Crystal & Symmetry & Case & Theory & Remark & Voronoi atomic spin population ρ [electrons] \\
\hline
diamond cubic Si & Fd-3m & Cd on Si's site, charge 0, spin 1, about C3v symmetry, nucleus: Cd with 4 Si at 2.47 to 2.58 Å, part of the defect, 2.57 Å from the atom with the most spin & r2SCAN on HSE06 geometries & the ground state is unsure & 0.216 \\
4H-silicon carbide & - & vacancy-vacancy pair (VC–VC), 4H polytype, charge -1, spin 1/2, on the quasi-cubic site of C and the quasi-cubic site of C, about C1 symmetry, nucleus: Si with 2 C at 2.14 to 2.16 Å and 3 Si at 2.33 to 2.45 Å, 3.91 Å from the atom with the most spin & PBEsol on HSE06 geometries & - & 0.032 \\